{"compound": "CaNb3O6", "space_group": "#71", "method": "DFT (r2SCAN)", "mean atomic volume [Å^3/atom]": 12.2}